Calculated properties

- Ba2Ca4AlPb (space group P-1): hybrid DFT (HSE06) (remark: doubtful: it includes the strain energy of another functional's geometry) energy of mixing from BaCa2Al and BaCa2Pb in the Cmcm structure 4.279 meV/atom